Hf$_2$TiCoV$_4$Ge$_4$ (#38)
functional: r2SCAN+rVV10
remark: doubtful: the cell and its end members may not have kept one structure
formation energy referenced to the I4mm phases of HfTiV$_2$Ge$_2$ and HfCoV$_2$Ge$_2$: 22.21 meV per atom